At the LAK on r2SCAN geometries level, an O atom (bonded to 1 Ga and 2 Zn; 2.98 Å from the defect) at an O vacancy with one H 2.9 Å away (charge -1; as H on metal; the missing O was bonded to 3 Ga; the metals nearest to the vacant site are Ga at 1.6 Å, Ga at 1.6 Å, Ga at 2.1 Å, Ga at 3.4 Å and Ga at 3.4 Å) in amorphous Ga-Zn oxide (Ga:Zn = 5:1) (remark: such values missed their lab check; a learned potential made the glass; metals trap two of the electrons) shows a ¹⁷O quadrupole coupling constant (C_Q) of 4.79 MHz. At the LAK on r2SCAN geometries level, an O atom (bonded to 3 Ga; 3.97 Å from the defect) at an O vacancy (charge 0; the missing O was bonded to 2 Ga and 2 Zn; nearest metals Zn at 1.6 Å, Zn at 1.6 Å, Ga at 1.9 Å, Ga at 2.5 Å and Ga at 3.5 Å) in amorphous gallium zinc oxide with an atomic Ga:Zn ratio of 2:1 (remark: such values missed their lab check; a learned potential made the glass) shows a ¹⁷O quadrupole coupling constant (C_Q) of 4.99 MHz. According to DFT (r2SCAN), an O atom (bonded to 1 In, 1 Ga and 2 Zn; 3.43 Å from the defect) at interstitial H (charge +1; as a hydroxyl; nearest metals Zn at 2.3 Å, Zn at 2.4 Å, Zn at 2.6 Å, In at 2.8 Å and Zn at 3.0 Å) in a-InGaZnO (In:Ga:Zn = 5:1:3) (remark: such values missed their lab check; a learned potential made the glass) has a ¹⁷O quadrupole coupling constant (C_Q) of 2.97 MHz and an electric-field-gradient (EFG) asymmetry η of 0.53. According to LAK on r2SCAN geometries, an O atom (bonded to 4 In; 3.51 Å from the defect) at an O vacancy holding two H (charge +2; as one H on metal and a hydroxyl; the missing O was bonded to 2 In and 2 Zn; nearest metals Zn at 2.2 Å, In at 2.2 Å, Zn at 2.3 Å, In at 2.6 Å and In at 2.9 Å) in amorphous indium zinc oxide with an atomic In:Zn ratio of 2:1 (remark: such values missed their lab check; a learned potential made the glass; includes a lasting rearrangement of the glass) has a ¹⁷O quadrupole coupling constant (C_Q) of 1.74 MHz.